Calculated properties

cubic Co2Si (space group Fm-3m, No. 225), -2% biaxial strain in the (001) plane / HSE06 / N(E) within ~0.2 eV of E_F: 0.191 states/eV per atom / near-E_F spin polarization: 32.81 % / highest spin moment of any atom: 1.371 Bohr magnetons
orthorhombic Pt5Tl (space group Cmmm, No. 65) / HSE06 / N(E) within ~0.2 eV of E_F: 0.648 states/eV per atom
trigonal LaPtSb (space group P3m1, No. 156) / LDA (VWN) / N(E) within ~0.2 eV of E_F: 0.438 states/eV per atom / Fermi velocity averaged over the Fermi surface: 3.662 10⁵ m/s
tetragonal WP (space group I41md, No. 109) / BEEF-vdW / N(E) within ~0.2 eV of E_F: 0.550 states/eV per atom / Fermi velocity averaged over the Fermi surface: 4.640 10⁵ m/s
hexagonal HfPdGa (space group P-6m2, No. 187) / MS2 (remark: doubtful: the cell isn't fully relaxed) / N(E) within ~0.2 eV of E_F: 0.882 states/eV per atom / Fermi velocity averaged over the Fermi surface: 3.308 10⁵ m/s
orthorhombic RuCu3Al2 (space group Cmmm, No. 65) / r2SCAN+rVV10 / N(E) within ~0.2 eV of E_F: 0.282 states/eV per atom
triclinic Ag2CuBiO4 (space group P1, No. 1) / GAM / N(E) within ~0.2 eV of E_F: 0.590 states/eV per atom
WPt2Cu (space group P4/mmm), +1.5% biaxial strain in the (100) plane / r2SCAN+SOC / N(E) within ~0.2 eV of E_F: 0.442 states/eV per atom / Fermi velocity averaged over the Fermi surface: 5.482 10⁵ m/s / E(ε) − E(0): 8.885 meV per atom / mean in-plane normal stress in the tension-positive convention: 6.441 GPa
monoclinic Cu3Au2Sn (space group C2/m, No. 12) / r2SCAN+SOC / N(E) within ~0.2 eV of E_F: 0.290 states/eV per atom
orthorhombic SnSi4C (space group Imm2, No. 44), at 4 GPa / LDA / N(E) within ~0.2 eV of E_F: 0.231 states/eV per atom
RuSn2 (space group I4/mcm) / BEEF-vdW / N(E) within ~0.2 eV of E_F: 0.710 states/eV per atom
rhombohedral WAu5 (space group R32, No. 155) / HSE06 (remark: doubtful: the cells may be in different spin or electronic states, so their differences needn't come from the stated change) / N(E) within ~0.2 eV of E_F: 0.599 states/eV per atom
monoclinic Sr3Ga2As4 (space group C2/m, No. 12), on the lattice of Sr3In2As4 / PBEsol / N(E) within ~0.2 eV of E_F: 0.086 states/eV per atom
tetragonal HfPd2Ag (space group I4/mmm, No. 139) / r2SCAN / N(E) within ~0.2 eV of E_F: 0.358 states/eV per atom / Fermi velocity averaged over the Fermi surface: 5.740 10⁵ m/s
NiAs-type NbS, +2% uniaxial strain along [1-100], other dimensions held / HSE06 / N(E) within ~0.2 eV of E_F: 0.551 states/eV per atom / Fermi velocity averaged over the Fermi surface: 6.544 10⁵ m/s / E(ε) − E(0): 5.334 meV per atom / uniaxial stress σ (positive in tension): 5.535 GPa
hexagonal Ru5Ni (space group P-6m2, No. 187), at 20 GPa / r2SCAN / N(E) within ~0.2 eV of E_F: 0.850 states/eV per atom